crystal; space group; system; lab value; theory; remark; result
VMgO3; Cmcm, orthorhombic; (110) surface, 9.3 Å thick; -; LDA; -; ionization potential (IP) 4.1 eV
Cu5AgNi; I4mm, tetragonal; (100) surface, 3.9 Å thick; -; r²SCAN; -; net magnetic moment μ 0.1 Bohr magnetons per atom
Hg3As2Cl2; P-1, triclinic; substitutional Se on the Cl site, 1 in every 10 substituted; -; rVV10; doubtful; substitutional energy 1.3 eV
Cu4PdSb; F-43m, cubic; neutral N interstitial defect, 24-atom supercell, referenced to the pure elements; -; SevenNet-0 (machine-learned potential); -; E_form 1.4 eV
Cd5S2Se2Te; P1, triclinic; neutral Cd vacancy (next to 3 S and 1 Se), 30-atom supercell, referenced to the pure elements; -; GGA-PBEsol; doubtful; E_form 3.4 eV
GaZnCu6; P-6m2, hexagonal; neutral H interstitial defect, 24-atom supercell; -; AM05; -; DOS within ~0.4 eV of E_F 0.284 states/eV per atom
CoFeMn2; R3m, rhombohedral; (11-20) surface, 3.6 Å thick; -; MEAM (force field); -; surface formation energy 1.9 J/m^2
BaFeTeO6; P312; (11-20) surface, 10.2 Å film; -; r²SCAN; -; ionization potential (IP) 6.6 eV
Hf6C3N2O; P-1, triclinic; neutral N vacancy, 36-atom supercell; -; BEEF-vdW; -; DOS within ~0.4 eV of E_F 0.253 states/eV per atom
NiRh; I41/amd, tetragonal; -; -; PET-OMat-S (machine-learned potential); -; atomic volume 12 Å^3/atom
Mg2SiO4; P-3m1, trigonal; substitutional Ni on the Mg site (site 2 of 2), 1 in every 12 substituted; -; HSE; -; "cell parameter a 5.944 angstrom; c-axis length 4.777 angstrom; average of the 6 shortest interatomic distances from the doping site 2.079 angstrom; change in cell volume per atom -0.167 %"
Zr5Si3; Fmmm, orthorhombic; substitutional Hf on the Zr site (14-fold site), 1 in every 20 substituted; -; GGA-PBEsol; -; DOS within ~0.4 eV of E_F 0.931 states/eV per atom
ZrCuGeAs; P4/nmm; (100) surface, 9.2 Å film; -; optPBE-vdW; doubtful: it includes the strain energy of another functional's geometry; surface formation energy 1.5 J/m^2
Ni3CuRu2W2; Fmmm, orthorhombic; -; -; MACE-MPA-0 (machine-learned potential); -; atomic volume 13 Å^3/atom
HgGa2S2Se2; P1; neutral Ga vacancy (site 1 of 2), 35-atom cell; -; LDA; -; "cell spin magnetic moment 1 Bohr magnetons; maximum local spin moment 0.474 Bohr magnetons"
Cu2CdSnTe4; I-42m; I substituting for Te, 1 in 16; -; r²SCAN; -; substitutional energy 0.4 eV
Cu6La2P3; P31m, trigonal; neutral La interstitial, 33-atom supercell; -; BEEF-vdW; -; DOS within ~0.4 eV of E_F 0.345 states/eV per atom
ZrBrCl; -; Se substituting for Cl in a sheet, 12.5% Se; -; HISS; -; "cell spin magnetic moment 1 Bohr magnetons; maximum local spin moment 0.600 Bohr magnetons"
CdZn2STe2; P3m1; (11-20) surface, 6.4 Å film; -; HSE; -; "⟨d_NN⟩ 2.485 angstrom; film thickness measured between the outermost atomic centers 4.713 angstrom; minimum interatomic distance 2.261 angstrom"
CdSiN2; Pna21, orthorhombic; -; -; r²SCAN; -; ΔE_f -0.7 eV/atom
SnGe4SiN8; F-43m, cubic; neutral Ge antisite on the N site (next to 3 Ge and 1 Si), 28-atom supercell, referenced to the pure elements; -; SevenNet-0+D3(BJ) (machine-learned potential); -; E_form 4.3 eV
Ga7P2As2Sb3; Cm; neutral Sb-on-P antisite (site 2 of 2), 28-atom cell, from the pure elements; -; LDA; doubtful: it includes the strain energy of another functional's geometry; E_form 0.4 eV
In4GaAs5; I-4; -; -; LDA; doubtful: it includes the strain energy of another functional's geometry; ΔE_f -0.2 eV/atom
C54 TiGe2; Fddd, orthorhombic; (110) surface, 8.6 Å thick; bulk TiGe2 (Fddd): band gap = 0 eV (metallic, no gap); GGA-PBEsol; -; computed band-gap energy 0.0 eV